- F adsorbed on clean Si(100)-p(2×2) with tilted dimers, 1.7 atoms/nm², reaction HF(g) → F(surface) + 1/2 H2(g), in-plane supercell area: 1.18 nm2: rev-vdW-DF2//r²SCAN+rVV10 (remark: r2SCAN+rVV10 missed its lab check on metals) coverage-averaged reaction energy, 0 → this coverage -1.88 eV
- hydroxylated α-Al2O3(0001), with 15.3 bridging OH per nm², after replacing 15.3 OH per nm² by Cl, reaction OH(surface) + HCl(g) → Cl(surface) + H2O(g), 1.37 nm² cell: rev-vdW-DF2//r²SCAN+rVV10 (remark: not checked against measurements; a rebuilt layer, which a real surface needn't reach) coverage-averaged reaction energy, 0 → this coverage 0.52 eV, mean reaction energy between 10.2 nm⁻² and this coverage 0.86 eV
- F-covered Cu(110) at a coverage of 1.4 F atoms/nm², starting from the clean surface, reaction HF(g) → F(surface) + 1/2 H2(g), in-plane supercell area: 0.72 nm2: rev-vdW-DF2//r²SCAN+rVV10 (remark: r2SCAN+rVV10 missed its lab check) coverage-averaged reaction energy, 0 → this coverage -0.43 eV
- hydroxylated monoclinic HfO2(-111), with 2.3 terminal OH and 2.3 bridging OH per nm², after adsorbing 3.1 HCl per nm², reaction HCl(g) → HCl(surface, split or whole), 1.31 nm² cell: HSE06//r²SCAN+rVV10 (remark: not checked against measurements; a rebuilt layer, which a real surface needn't reach) coverage-averaged reaction energy, 0 → this coverage -1.51 eV, mean reaction energy between 1.5 nm⁻² and this coverage -1.40 eV
- S-covered Al(110) at a coverage of 13.3 S atoms/nm², starting from the clean surface, reaction S(g) → S(surface), in-plane supercell area: 0.90 nm2: rev-vdW-DF2//r²SCAN+rVV10 (remark: r2SCAN+rVV10 missed its lab check; a rebuilt layer, which a real surface needn't reach) coverage-averaged reaction energy, 0 → this coverage -5.06 eV
- rearranged form of fluorinated rutile TiO2(110), with terminal F and bridging F, after replacing 5.2 O per nm² by 2 F each, reaction O(surface) + 2 HF(g) → 2 F(surface) + H2O(g), 1.15 nm² cell: HSE06//r²SCAN+rVV10 (remark: not checked against measurements; a rebuilt layer, which a real surface needn't reach; sensitive to the slab's thickness) coverage-averaged reaction energy, 0 → this coverage -0.86 eV, mean reaction energy between 3.5 nm⁻² and this coverage -0.96 eV
- rearranged form of bare β-Si3N4(0001), after replacing 2 N by 3 O at 2.0 places per nm², reaction 2 N(surface) + 3 H2O(g) → 3 O(surface) + 2 NH3(g), 1.50 nm² cell: r²SCAN+rVV10 (remark: not checked against measurements; a rebuilt layer, which a real surface needn't reach; its edge-sharing tetrahedra may be unusually reactive) coverage-averaged reaction energy, 0 → this coverage -5.78 eV, mean reaction energy between 1.3 nm⁻² and this coverage -6.83 eV
- α-quartz SiO2(0001) with 9.7 geminal silanols per nm², after replacing 0.7 OH per nm² by F, reaction OH(surface) + HF(g) → F(surface) + H2O(g), 1.44 nm² cell: RPBE//r²SCAN+rVV10 (remark: not checked against measurements) coverage-averaged reaction energy, 0 → this coverage -0.20 eV